perovskite cell of 8 CaTiO3 units with 4 of its titanium atoms replaced by hafnium, one special quasirandom structure, stress-free; DFT (PBEsol) (remark: not checked against measurements); energy relative to 0.5 perovskite CaTiO3 + 0.5 perovskite CaHfO3 74.1 meV per formula unit